{"formula": "AuSbF₆", "sg": "P1̄", "xc": "DFT-r2SCAN", "ΔH_f [eV atom⁻¹]": -1.96}